{"compound": "Ag1 In3 P2 Se2", "space_group": "P-4m2", "system": "thallium-for-indium substitution (Tl_In) (next to 4 P), 1 out of 12", "method": "r²SCAN+rVV10", "substitution energy [eV]": 1.06}
{"compound": "Ba4B2N4O", "space_group": "Cmce", "system": "Ge substituting for B, 1 in 8", "method": "r²SCAN+rVV10", "remark": "doubtful: it includes the strain energy of another functional's geometry", "substitution energy [eV]": 4.28}
{"compound": "Al1 Ga1 In1 N3", "space_group": "P63mc", "system": "lead-for-indium substitution (Pb_In), 1 out of 8", "method": "HSE06", "remark": "doubtful: it includes the strain energy of another functional's geometry", "substitution energy [eV]": 2.97}
{"compound": "ordered PtNiGe1.25Si0.75", "space_group": "Cm", "system": "cobalt-for-nickel substitution (Co_Ni) (next to 3 Ge and 3 Si), 1 out of 8", "method": "AM05", "remark": "doubtful: it includes the strain energy of another functional's geometry", "substitution energy [eV]": -0.15}
{"compound": "Sr2NiZn2P3", "space_group": "P63/mmc", "system": "Zr substituting for Sr, 1 in 12", "method": "LDA", "remark": "doubtful: it includes the strain energy of another functional's geometry", "substitution energy [eV]": 0.27}
{"compound": "B2 PdCu", "system": "silicon-for-copper substitution (Si_Cu), 1 out of 16", "method": "r²SCAN+rVV10", "substitution energy [eV]": -2.51}
{"compound": "ordered In0.5Al1.5NP", "space_group": "Pm", "system": "silicon-for-indium substitution (Si_In), 1 out of 4", "method": "PET-OMat-S (machine-learned potential)", "substitution energy [eV]": -1.25}
{"compound": "CaGeO3 perovskite", "space_group": "Pnma", "system": "tin-for-calcium substitution (Sn_Ca), 1 out of 8", "method": "r2SCAN", "substitution energy [eV]": 5.99}
{"compound": "Al1 Nb1 Pd2", "space_group": "P4/mmm", "system": "mercury-for-aluminum substitution (Hg_Al), 1 out of 8", "method": "r²SCAN+SOC", "substitution energy [eV]": 2.02}
{"compound": "Hf8 Si1", "space_group": "I4/mmm", "system": "zirconium-for-hafnium substitution (Zr_Hf) (next to 10 Hf and 2 Si), 1 out of 24", "method": "r²SCAN+SOC", "remark": "doubtful: it includes the strain energy of another functional's geometry", "substitution energy [eV]": -0.07}
{"compound": "B11 TiAu", "space_group": "P4/nmm", "system": "Fe substituting for Ti, 1 in 16", "method": "PBEsol", "substitution energy [eV]": 1.60}
{"compound": "KBS2", "space_group": "R-3c", "system": "Rb substituting for K, 1 in 6", "method": "r²SCAN+rVV10", "remark": "doubtful: it includes the strain energy of another functional's geometry", "substitution energy [eV]": 0.01}
{"compound": "InGaZnO4", "space_group": "R3m", "system": "Re substituting for Ga, 1 in 4", "method": "PBEsol", "substitution energy [eV]": 4.87}
{"compound": "modified-fluorite RuO2", "system": "vanadium-for-ruthenium substitution, 1 out of 8", "method": "SOGGA", "substitution energy [eV]": -3.12}
{"compound": "Al7 Cu1", "space_group": "P4/mmm", "system": "lithium-for-copper substitution (Li_Cu), 1 out of 4", "method": "PET-OMat-S (machine-learned potential)", "substitution energy [eV]": -0.14}
{"compound": "C2 Si1 Ti1", "space_group": "Pmc21", "system": "scandium-for-titanium substitution (Sc_Ti), 1 out of 8", "method": "r2SCAN", "substitution energy [eV]": 0.96}
{"compound": "Ba5 F2 N4 Ta1", "space_group": "Cm", "system": "phosphorus-for-nitrogen substitution (P_N) (4-fold site), 1 out of 12", "method": "BEEF-vdW", "remark": "doubtful: it includes the strain energy of another functional's geometry", "substitution energy [eV]": 0.08}
{"compound": "Fe1 Pt1 Sb2 Ti2", "space_group": "Fdd2", "system": "silicon-for-antimony substitution (Si_Sb), 1 out of 8", "method": "MACE-MPA-0+D3(BJ) (machine-learned potential)", "substitution energy [eV]": 0.10}
{"compound": "Ba1 C1 F1", "space_group": "C2/m", "system": "nitrogen-for-carbon substitution (N_C), 1 out of 8", "method": "r2SCAN", "substitution energy [eV]": -0.86}
{"compound": "anti-bixbyite Zn3N2", "system": "copper-for-zinc substitution (Cu_Zn), 1 out of 24", "method": "r2SCAN", "substitution energy [eV]": 1.68}
{"compound": "As4 In7 P3", "space_group": "R3", "system": "germanium-for-arsenic substitution (Ge_As) (site 2 of 2), 1 out of 8", "method": "r²SCAN+D3(BJ)-ATM", "remark": "doubtful: it includes the strain energy of another functional's geometry", "substitution energy [eV]": 1.54}
{"compound": "Cd1 In2 O4", "space_group": "I41/amd", "system": "tellurium-for-cadmium substitution (Te_Cd), 1 out of 4", "method": "r2SCAN", "remark": "doubtful", "substitution energy [eV]": 3.30}
{"compound": "Ga3 In3 P2 Sb4", "space_group": "Cm", "system": "aluminum-for-indium substitution (Al_In) (site 3 of 3), 1 out of 9", "method": "r2SCAN", "substitution energy [eV]": -0.44}
{"compound": "Al5 As4 In2 P3", "space_group": "R3m", "system": "antimony-for-arsenic substitution (Sb_As) (site 3 of 4), 1 out of 12", "method": "rev-vdW-DF2", "remark": "doubtful: it includes the strain energy of another functional's geometry", "substitution energy [eV]": 0.69}